{"compound": "bond cleavage in gaseous PF₂Br⁻ yielding PFBr⁻ and a neutral F atom", "method": "ωB97M-V//ωB97X-D3(BJ)", "remark": "not checked against measurements", "dissociation energy at 0 K [eV]": 4.81}
{"compound": "SeBr⁺ + H dissociation pathway of isolated SeHBr⁺", "method": "ωB97M-V//ωB97X-D3(BJ)", "remark": "not checked against measurements", "dissociation energy at 0 K [eV]": 2.84}
{"compound": "gas-phase dissociation SiCl(NMe2)⁺ → Si(NMe2) + Cl⁺", "method": "ωB97M-V//ωB97X-D3(BJ)", "remark": "not checked against measurements", "dissociation energy at 0 K [eV]": 8.95}
{"compound": "bond cleavage in gaseous VO₂F⁻ yielding VO₂⁻ and a neutral F atom", "method": "ωB97M-V//ωB97X-D3(BJ)", "remark": "not checked against measurements; unsure, as CCSD(T) disagrees", "dissociation energy at 0 K [eV]": 6.55}
{"compound": "loss of SH⁺ from gaseous V(SH)₂⁺ to leave neutral V(SH)", "method": "ωB97M-V//ωB97X-D3(BJ)", "remark": "not checked against measurements", "dissociation energy at 0 K [eV]": 5.70}
{"compound": "the gas-phase dissociation AlMe(NMe2)2⁻ → Al(NMe2)2 + CH3⁻", "method": "ωB97M-V//ωB97X-D3(BJ)", "remark": "not checked against measurements; the ion is at best metastable", "dissociation energy at 0 K [eV]": 3.34}
{"compound": "unimolecular decomposition Rh(O)H⁻ → O⁻ + RhH in vacuum", "method": "ωB97M-V//ωB97X-D3(BJ)", "remark": "not checked against measurements; unsure, as CCSD(T) disagrees; a ground state's spin is unsure", "dissociation energy at 0 K [eV]": 3.80}
{"compound": "the gas-phase dissociation pyrrole⁺ → C4H4N (SMILES C1=C[N]C=C1) + H⁺", "method": "ωB97M-V//ωB97X-D3(BJ)", "remark": "not checked against measurements", "dissociation energy at 0 K [eV]": 9.41}